* single Ag atom on freestanding graphene with a double vacancy, at its energetically most favourable site: r2SCAN+rVV10 (remark: the spin state depends on the k-mesh) μ_Ag (Hirshfeld) 0.05 μB, total spin moment of the cell 1 μB
* amorphous In-Zn oxide (In:Zn = 1:5), Zn atom (bonded to 5 O; 2.89 Å from the defect) at interstitial H (charge -1; as a hydroxyl; nearest metals Zn at 2.3 Å, Zn at 2.3 Å, Zn at 2.6 Å, Zn at 2.7 Å and Zn at 2.9 Å): HSE06 on r2SCAN geometries (remark: such values missed their lab check; a learned potential made the glass; it may ionize in a larger cell; metals trap two of the electrons, and in HSE06 such forms are almost never as stable as charge +1) QCC C_Q for Zn-67 -20.4 MHz
* Ag_Rh defect 4.3 Å beneath the Al/Rh-terminated (110) surface of RhAl: rev-vdW-DF2 signed vertical distance of Ag above the clean slab's top atoms -4.30 angstrom, off-site relaxation distance of silver 0.04 angstrom, distance between Ag and the closest Al atom 2.65 angstrom, distance between Ag and the closest Rh atom 2.93 angstrom, q_Bader(Ag) -1.00 e, maximum host-atom displacement Δr_max 0.11 angstrom
* the reaction H2O* + Cl* → HCl* + OH* on Al-terminated RuAl(100): harmonic transition-state theory on r2SCAN+rVV10//rev-vdW-DF2 (remark: the same calculation in rev-vdW-DF2 missed its lab check on barriers; a lower minimum lies just before the saddle) log10(k_f/s⁻¹) at 200 °C, per site at unit coverages 3.2, log10(k_f/s⁻¹) at 300 °C, per site at unit coverages 5.0, log10(k_f/s⁻¹) at 400 °C, per site at unit coverages 6.2
* near-interfacial V_O defect with one H atom added, a-HfO2 on a-InGa3Zn2O8, z = 0.7 Å into amorphous InGa3Zn2O8, with z = 0 at interface 2: HISS (remark: one site in one model; the glass itself may hold the carrier; the passivant doesn't stay bonded at the defect; a nearby site is lower; a lower state of another sort isn't counted; includes a wider rearrangement of the stack; its depth differs with its charge; the same calculation in HSE06 missed its lab check) E(+3/+1) − E_V, with E_V of amorphous InGa3Zn2O8 3.55 eV
* Si(GeH3)2(OH)-H + CH3CO3H reaction in water (Si-H bond oxidation, SiGe cluster model), multistep oxidation in 1 M etchant with 3 extra explicit solvent waters: ωB97M-V/SMD//B3LYP-D4 (remark: this method missed its lab check) ΔG(separated reactants → reactant complex) at 25 °C 20.6 kJ/mol, G(TS1) − ΣG(isolated reactants) at 25 °C (Si–O bond formation and 2 H transfers) 68.3 kJ/mol, relative Gibbs energy of intermediate 1 (adduct, 25 °C, separated reactants = 0) 65.4 kJ/mol, ΔG(separated reactants → TS2) at 25 °C with 2 H transfers in TS2 68.2 kJ/mol, G(INT2, adduct) − G(separated reactants) at 25 °C 31.5 kJ/mol, Gibbs energy of the third transition state relative to the separated reactants (H-O forms, Si-H breaks, O-O breaks and 3 H transfers, 25 °C) 101.7 kJ/mol
* MeCp adlayer on the Pt(111) surface, 1.29 nm² of surface per periodic cell: rev-vdW-DF2 work function of the adsorbate-covered surface at 3.1 per nm² 3.63 eV, mean Bader partial charge summed over each adsorbate, at 3.1 adsorbates per square nanometer -0.08 e
* Al(CH3CH(CH2)CH3)3* → Al(CH3CH(CH2)CH3)2* + CH3CH(CH2)CH3* on the Al/Sc-terminated Al3Sc(111) surface: RPBE//rev-vdW-DF2 apparent activation energy relative to the gas-phase reactant 0.68 eV